Q: What does DFT-PBEsol give for substitutional Pb at the Σ5(210)[001] symmetric tilt grain boundary in fcc Al (one Pb per 0.18 nm² of grain boundary, 0 K tensile test along the boundary normal without Poisson contraction, 32-site bicrystal, smallest width 4.0 Å, boundary separation 15 Å, strain referenced to the pristine bicrystal length, tensile positive)?
A: The normal stress (at 0% strain) is -5.1 GPa, the normal stress (at 3% strain) is -1.7 GPa, the normal stress (at 6% strain) is 1.4 GPa, the normal stress (at 9% strain) is 3.7 GPa, the normal stress (at 12% strain) is 4.9 GPa and the normal stress (at 15% strain) is 5.8 GPa.